{"formula": "Ge₂SeS", "sg": "P2₁/m", "case": "conduction-band electrons", "xc": "PBEsol on HSE06 bands+SOC", "all-valley density-of-states mass m_DOS at 300 K [mₑ]": 2.2, "effective density of states (300 K) [×10¹⁹ per cm³]": 8.1, "modelled thermoelectric power at 1 × 10¹⁸ carriers/cm³ and 300 K [μV/K]": -560, "modeled (S²σ)_max at 300 K [μW/(cm K²)]": 19, "high-frequency relative permittivity": 11.9, "low-frequency dielectric constant ε(0)": 19.5}
{"formula": "2H-AlCuO₂", "sg": "P6₃/mmc", "case": "conduction-band electrons", "xc": "PBEsol on HSE06 bands", "all-valley density-of-states mass m_DOS at 300 K [mₑ]": 0.80, "effective density of states (300 K) [×10¹⁹ per cm³]": 1.8, "modelled thermoelectric power at 1 × 10¹⁸ carriers/cm³ and 300 K [μV/K]": -420, "modeled (S²σ)_max at 300 K [μW/(cm K²)]": 10, "high-frequency relative permittivity": 4.70, "low-frequency dielectric constant ε(0)": 8.5}
{"formula": "zinc-blende MgSe", "sg": "F-43m", "case": "holes", "xc": "PBEsol on HSE06 bands+SOC", "all-valley density-of-states mass m_DOS at 300 K [mₑ]": 2.1, "effective density of states (300 K) [×10¹⁹ per cm³]": 7.9, "modelled thermoelectric power at 1 × 10¹⁸ carriers/cm³ and 300 K [μV/K]": 540, "modeled (S²σ)_max at 300 K [μW/(cm K²)]": 5.8, "high-frequency relative permittivity": 4.20, "low-frequency dielectric constant ε(0)": 6.7}
{"formula": "α-B", "sg": "R-3m", "case": "conduction-band electrons", "xc": "PBEsol on HSE06 bands", "remark": "The power factor isn't converged with the carriers' mesh of wavevectors", "all-valley density-of-states mass m_DOS at 300 K [mₑ]": 2.0, "effective density of states (300 K) [×10¹⁹ per cm³]": 6.9, "modelled thermoelectric power at 1 × 10¹⁸ carriers/cm³ and 300 K [μV/K]": -560, "modeled (S²σ)_max at 300 K [μW/(cm K²)]": 120, "high-frequency relative permittivity": 8.60, "low-frequency dielectric constant ε(0)": 8.7}
{"formula": "Al₈SbAs₇", "sg": "F-43m", "case": "holes", "xc": "PBEsol on HSE06 bands+SOC", "all-valley density-of-states mass m_DOS at 300 K [mₑ]": 0.78, "effective density of states (300 K) [×10¹⁹ per cm³]": 1.7, "modelled thermoelectric power at 1 × 10¹⁸ carriers/cm³ and 300 K [μV/K]": 400, "modeled (S²σ)_max at 300 K [μW/(cm K²)]": 15, "high-frequency relative permittivity": 8.70, "low-frequency dielectric constant ε(0)": 10.6}
{"formula": "hexagonal Li₂O₂", "case": "holes", "xc": "PBEsol on HSE06 bands+SOC", "remark": "At their thermal speed the carriers would travel less than 0.5 nm between collisions, so transport in bands, which the calculation assumes, doesn't hold", "all-valley density-of-states mass m_DOS at 300 K [mₑ]": 8.5, "effective density of states (300 K) [×10¹⁹ per cm³]": 62, "modelled thermoelectric power at 1 × 10¹⁸ carriers/cm³ and 300 K [μV/K]": 710, "modeled (S²σ)_max at 300 K [μW/(cm K²)]": 8.7, "high-frequency relative permittivity": 2.70, "low-frequency dielectric constant ε(0)": 8.6}
{"formula": "wurtzite ZnTe", "sg": "P63mc", "case": "electrons", "xc": "PBEsol on HSE06 bands+SOC", "all-valley density-of-states mass m_DOS at 300 K [mₑ]": 0.12, "effective density of states (300 K) [×10¹⁹ per cm³]": 0.11, "modelled thermoelectric power at 1 × 10¹⁸ carriers/cm³ and 300 K [μV/K]": -210, "modeled (S²σ)_max at 300 K [μW/(cm K²)]": 9.3, "high-frequency relative permittivity": 7.50, "low-frequency dielectric constant ε(0)": 9.8}
{"formula": "Zn₄SeS₃", "sg": "P-43m", "case": "holes", "xc": "PBEsol on HSE06 bands+SOC", "all-valley density-of-states mass m_DOS at 300 K [mₑ]": 1.2, "effective density of states (300 K) [×10¹⁹ per cm³]": 3.4, "modelled thermoelectric power at 1 × 10¹⁸ carriers/cm³ and 300 K [μV/K]": 480, "modeled (S²σ)_max at 300 K [μW/(cm K²)]": 8.9, "high-frequency relative permittivity": 5.40, "low-frequency dielectric constant ε(0)": 8.6}
{"formula": "Zn₈Se₇S", "sg": "F-43m", "case": "holes", "xc": "PBEsol on HSE06 bands+SOC", "all-valley density-of-states mass m_DOS at 300 K [mₑ]": 1.0, "effective density of states (300 K) [×10¹⁹ per cm³]": 2.6, "modelled thermoelectric power at 1 × 10¹⁸ carriers/cm³ and 300 K [μV/K]": 450, "modeled (S²σ)_max at 300 K [μW/(cm K²)]": 9.2, "high-frequency relative permittivity": 6.10, "low-frequency dielectric constant ε(0)": 9.2}
{"formula": "h-BN", "case": "conduction-band electrons", "xc": "PBEsol on HSE06 bands", "remark": "The power factor isn't converged with the carriers' mesh of wavevectors", "all-valley density-of-states mass m_DOS at 300 K [mₑ]": 2.4, "effective density of states (300 K) [×10¹⁹ per cm³]": 9.3, "modelled thermoelectric power at 1 × 10¹⁸ carriers/cm³ and 300 K [μV/K]": -590, "modeled (S²σ)_max at 300 K [μW/(cm K²)]": 44, "high-frequency relative permittivity": 3.70, "low-frequency dielectric constant ε(0)": 5.1}
{"formula": "Zn₄TeSe₃", "sg": "P-43m", "case": "holes", "xc": "PBEsol on HSE06 bands+SOC", "all-valley density-of-states mass m_DOS at 300 K [mₑ]": 0.90, "effective density of states (300 K) [×10¹⁹ per cm³]": 2.1, "modelled thermoelectric power at 1 × 10¹⁸ carriers/cm³ and 300 K [μV/K]": 440, "modeled (S²σ)_max at 300 K [μW/(cm K²)]": 11, "high-frequency relative permittivity": 6.60, "low-frequency dielectric constant ε(0)": 9.5}
{"formula": "CdSiP₂", "sg": "I-42d", "case": "conduction-band electrons", "xc": "PBEsol on HSE06 bands+SOC", "all-valley density-of-states mass m_DOS at 300 K [mₑ]": 0.36, "effective density of states (300 K) [×10¹⁹ per cm³]": 0.54, "modelled thermoelectric power at 1 × 10¹⁸ carriers/cm³ and 300 K [μV/K]": -320, "modeled (S²σ)_max at 300 K [μW/(cm K²)]": 14, "high-frequency relative permittivity": 9.50, "low-frequency dielectric constant ε(0)": 12.0}
{"formula": "Cd₇MgTe₈", "sg": "F-43m", "case": "conduction-band electrons", "xc": "PBEsol on HSE06 bands+SOC", "all-valley density-of-states mass m_DOS at 300 K [mₑ]": 0.11, "effective density of states (300 K) [×10¹⁹ per cm³]": 0.092, "modelled thermoelectric power at 1 × 10¹⁸ carriers/cm³ and 300 K [μV/K]": -200, "modeled (S²σ)_max at 300 K [μW/(cm K²)]": 8.1, "high-frequency relative permittivity": 6.90, "low-frequency dielectric constant ε(0)": 9.8}
{"formula": "MgMoN2", "sg": "P63/mmc", "case": "holes", "xc": "PBEsol on HSE06 bands", "all-valley density-of-states mass m_DOS at 300 K [mₑ]": 0.47, "effective density of states (300 K) [×10¹⁹ per cm³]": 0.82, "modelled thermoelectric power at 1 × 10¹⁸ carriers/cm³ and 300 K [μV/K]": 340, "modeled (S²σ)_max at 300 K [μW/(cm K²)]": 19, "high-frequency relative permittivity": 10.6, "low-frequency dielectric constant ε(0)": 14.7}
{"formula": "zinc-blende ZnS", "sg": "F-43m", "case": "holes", "xc": "PBEsol on HSE06 bands+SOC", "remark": "The power factor isn't converged with the carriers' mesh of wavevectors", "all-valley density-of-states mass m_DOS at 300 K [mₑ]": 1.5, "effective density of states (300 K) [×10¹⁹ per cm³]": 4.5, "modelled thermoelectric power at 1 × 10¹⁸ carriers/cm³ and 300 K [μV/K]": 510, "modeled (S²σ)_max at 300 K [μW/(cm K²)]": 12, "high-frequency relative permittivity": 5.20, "low-frequency dielectric constant ε(0)": 8.4}
{"formula": "rock-salt SrO", "sg": "Fm-3m", "case": "conduction-band electrons", "xc": "PBEsol on HSE06 bands", "all-valley density-of-states mass m_DOS at 300 K [mₑ]": 1.2, "effective density of states (300 K) [×10¹⁹ per cm³]": 3.2, "modelled thermoelectric power at 1 × 10¹⁸ carriers/cm³ and 300 K [μV/K]": -460, "modeled (S²σ)_max at 300 K [μW/(cm K²)]": 8.1, "high-frequency relative permittivity": 3.40, "low-frequency dielectric constant ε(0)": 20.9}